Task: estimate the vdW-DF-cx result for the point defect Br_S (site 2 of 3) in monoclinic PtTa2S6 (space group C2/m) (sublattice concentration 1/18) (remark: doubtful: it includes the strain energy of another functional's geometry).
Answer: ΔE_sub 0.48 eV

Task: estimate the SCAN+rVV10 result for the point defect K_Cs in orthorhombic caesium tetrafluoroborate (space group Pnma) (sublattice concentration 1/4) (remark: doubtful: it includes the strain energy of another functional's geometry).
Answer: ΔE_sub 0.23 eV

Task: estimate the r²SCAN result for the point defect Li_Cd in monoclinic copper cadmium germanium selenide (space group Pc) (sublattice concentration 1/4).
Answer: ΔE_sub -0.88 eV

Task: estimate the LDA result for the point defect Fe_Li (site 1 of 2) in Föppl-structure lithium peroxide (sublattice concentration 1/36) (remark: doubtful: it includes the strain energy of another functional's geometry).
Answer: ΔE_sub 3.25 eV